Computed values

Task: estimate the r2SCAN+SOC result for WRu3Si2 (P4/mmm) (remark: doubtful: it includes the strain energy of another functional's geometry).
Answer: formation energy from the elements -0.46 eV/atom

Task: estimate the PBEsol result for a neutral C vacancy in Sr2Lu2CP2 (P-6m2) (under -0.75% of biaxial strain in the (0001) plane (on the ordered crystal's own axes), 28-atom cell).
Answer: N(E) within ~0.4 eV of EF 0.396 states/eV per atom

Task: estimate the HSE06 result for Hf9In2Ga25 (I4/mmm) (far pair) (remark: doubtful: it includes the strain energy of another functional's geometry).
Answer: defect pairing energy (negative when pairing is favourable) 0.013 eV

Task: estimate the r2SCAN result for neutral v_O in LiCo2O4 (Fd-3m) (28-atom cell).
Answer: mean outward NN displacement Δr around the defect 0.088 Å and largest displacement of a host atom 0.265 Å

Q: What does WC give for Hf2Zr3MoN6 (P31m)?
A: The N(E) within ~0.4 eV of EF is 0.368 states/eV per atom.

Task: estimate the r2SCAN result for the (11-20) face of Ti4InGeN2 (P-6m2) (4.5 Å film).
Answer: γ_surf 1.90 J/m²

Task: estimate the r2SCAN result for Hf_W in WCrCo2 (P4/mmm) (1 in 8).
Answer: lattice parameter a 3.620 Å, unit cell dimension c 3.613 Å, average bond length at the dopant site (12 nearest neighbors) 2.614 Å and per-atom volume change ΔV/V0 1.181 %

Task: estimate the PBEsol result for Hf2PtSi3 (Fmmm).
Answer: formation energy from the elements -0.75 eV/atom